Within r²SCAN with HSE06 band edges, a calcium-site vacancy (V(Ca)) in calcium nitride fluoride (Ca2NF) [Fd-3m] (optimal growth conditions for forming the defect) is found to have a formation energy with Fermi level at valence band top (charge +4) of 0.14 eV, a formation energy with Fermi level at valence band top (charge +3) of 0.83 eV, a formation energy with Fermi level at valence band top (charge -1) of 4.52 eV and a formation energy with Fermi level at valence band top (charge -2) of 6.07 eV. The (100) surface of BaBi2 [P21/m] (ending in Ba over Bi) was studied in r²SCAN+rVV10, where its work function equals 2.11 eV. Sn on In's site in In4As3P [P-43m] (in the growth that favours it most) was studied in r²SCAN+rVV10 with HSE06 band edges, where its formation energy with Fermi level at valence band top (charge +1) equals -0.53 eV and its formation energy with Fermi level at valence band top (charge 0) equals 0.12 eV. Co2IrO6(110) [P4_2/mnm] (outermost layer O (out of 3 O), subsurface 2 O (out of 3 O) and Co4Ir2O6) was studied in r²SCAN+U, where its outer atoms move out from slab middle (O) equals -0.02 Å. Diffusion of interstitial copper in Cu3Sn [P6_3/mmc] (path: the easiest) was studied in r²SCAN on a learned potential's paths, where its migration barrier equals 0.05 eV. A lithium-for-zinc substitution (Li(Zn)) in CsHoZnTe3 [Cmcm] was studied in r²SCAN+rVV10 with HSE06 band edges (remark: 4f levels left out), where its transition level above valence band (0/-1) equals 0.04 eV and its transition level below conduction band (0/-1) equals 2.03 eV. The (001) surface plane of Ca2YW2O8(AsO4) [I4_1/a] (outermost layer 2 O, subsurface Ca, from the bulk band edges) was studied in DFT-HSE06, where its ionization potential equals 8.47 eV. A disordered solid solution of Hf3.75Ti1.25Si4 [P4_12_12] was studied in DFT-r2SCAN, where its mixing energy equals 16.0 meV/atom, its interaction parameter equals 0.154 eV per shared site, its density equals 9.10 g/cm³ and its volume above Vegard's law equals 0.5 %. Within r²SCAN with HSE06 band edges, a praseodymium-for-sodium substitution (Pr(Na)) in RbNa2BO3 [Pmmn] (remark: further charges may be stable) is found to have an emission width at 300 K (hole capture at charge +1) of 0.65 eV. Within DFT-r2SCAN, Y4CS2(110) [Cmmm] (outermost layer half a layer of S, subsurface 2 Y) is found to have a tensile surface stress averaged over directions of 0.3 N/m. Within r²SCAN+rVV10, NbV3O10 [P-4m2] is found to have a layer strain when freed of -1.0 %, a layer spacing in the crystal of 4.11 Å and a shortest contact between layers of 2.52 Å. Within DFT-r2SCAN, the (010) surface of MnTaV2O8 [Cmmm] (ending in 2 O over MnTaV2O4) is found to have a moment within spheres of topmost atoms (Mn) of 3.87 μB. The (100) surface of half-Heusler ScPdSb [F-43m] (ending in Pd over ScSb, from the bulk band edges) was studied in DFT-r2SCAN, where its electron affinity equals 3.39 eV. MnVS4 [C2/m] was studied in r²SCAN+rVV10, where its energy of formation equals -0.90 eV per atom. The (110) surface of Ti4C3N [Pm-3m] (ending in half a plane of Ti2C2 over Ti2CN) was studied in DFT-r2SCAN, where its work function equals 3.79 eV. Pd2AuBi(111) [Fm-3m] (outermost layer half a layer of Bi, subsurface Pd) was studied in DFT-r2SCAN, where its work function equals 4.45 eV. Within r²SCAN+rVV10 with HSE06 band edges, a magnesium-for-indium substitution (Mg(In)) in indium monoantimonide (InSb) (optimal growth conditions for forming the defect) is found to have a formation energy with Fermi level in mid gap of 0.41 eV. A chlorine-for-oxygen substitution (Cl(O)) in orthorhombic lutetium molybdate (crystallographic site 8d, x/a = 0.17, y/b = 0.36, z/c = 0.21) was studied in r²SCAN with HSE06 band edges, where its zero phonon line (hole capture at charge 0) equals 3.94 eV, its relaxation energy (hole capture at charge 0) equals 1.22 eV, its mean phonon energy (hole capture at charge 0) equals 69 meV, its classical barrier to nonradiative capture (hole capture at charge 0) equals 1.52 eV, its emission peak if radiative (hole capture at charge 0) equals 2.72 eV and its emission width at 300 K (hole capture at charge 0) equals 0.73 eV. shandite-type Ni3Sn2S2(0001) (outermost layer half a layer of Sn, subsurface S) was studied in DFT-r2SCAN, where its tensile surface stress averaged over directions equals 1.3 N/m. A lithium-for-calcium substitution (Li(Ca)) in α-monocalcium silicate [C2/c] (at (0, 0.66, 0.25), Wyckoff 4e, for the growth condition that minimizes the defect's E_f) was studied in r²SCAN with HSE06 band edges (remark: further charges may be stable), where its formation energy with Fermi level in mid gap equals 0.57 eV. Ga4TiO8(20-1) [C2/m] (outermost layer O, subsurface Ga, from the bulk band edges) was studied in DFT-HSE06, where its ionization potential equals 9.89 eV. Within r²SCAN+rVV10 with HSE06 band edges, a potassium self-interstitial (K(i)) in KTbS2 [R-3m] (remark: 4f levels left out) is found to have a transition level above valence band (+1/0) of 3.13 eV and a transition level below conduction band (+1/0) of 0.06 eV. Within r²SCAN+U, CsFe3(SeO3)2F6(11-22) [P-3m1] (outermost layer O, subsurface half a layer of F, O, half a layer of Se, Fe, half a layer of F, F, O, O, CsFe and O, from the bulk band edges) is found to have an electron affinity of 5.14 eV. Within r²SCAN+rVV10, Ba2IrIn [Cm] is found to have a magnetisation of 0.025 T and a spin polarisation at Fermi level of 2 %. Within DFT-HSE06, V2SiO4(100) [Pnma] (outermost layer V, subsurface 2 O, from the bulk band edges) is found to have an electron affinity of 0.51 eV. Antisite copper on the silver sublattice (Cu(Ag)) in AgCu2PS4 [Pmn2_1] (optimal growth conditions for forming the defect) was studied in r²SCAN with HSE06 band edges (remark: further charges may be stable), where its formation energy with Fermi level at valence band top (charge 0) equals 0.16 eV. The (100) surface of rock-salt AgF [Fm-3m] (ending in AgF over AgF) was studied in DFT-r2SCAN, where its outer atoms move out from slab middle (Ag) equals -0.08 Å and its outer atoms move out from slab middle (F) equals 0.06 Å. Within r²SCAN with HSE06 band edges, interstitial O in CsNaTiO3 [Cmcm] is found to have a transition level above valence band (+1/0) of 1.01 eV, a transition level below conduction band (+1/0) of 4.15 eV, a transition level above valence band (0/-1) of 2.89 eV, a transition level below conduction band (0/-1) of 2.27 eV, a transition level above valence band (-1/-2) of 3.38 eV and a transition level below conduction band (-1/-2) of 1.78 eV. A self-trapped hole in K2Ge(IO3)6 [R-3] was studied in DFT-r2SCAN, where its trapping energy equals 0.50 eV, its level above valence band equals 2.01 eV and its distortion energy equals 1.51 eV. The (100) surface of BaSrZnAs2 [Cmc21] (ending in BaSrZnAs2 over BaSrZnAs2) was studied in r²SCAN+rVV10, where its tensile surface stress averaged over directions equals -0.1 N/m. Within DFT-r2SCAN, a disordered solid solution of Hf0.5Zr0.5B2 [P6/mmm] is found to have a volume of 10.1 Å³ per atom. Within r²SCAN+rVV10, Ag2Ga2Te3S(001) [C2] (outermost layer Ag, subsurface Te, from the bulk band edges) is found to have an electron affinity of 4.20 eV.